Within LDA against the same structure relaxed again, AsRhTi (space group Pnma) (compare: structure) is found to have a total energy in the local density approximation minus that of the lower structure in the attempt's report of -28 meV atom⁻¹.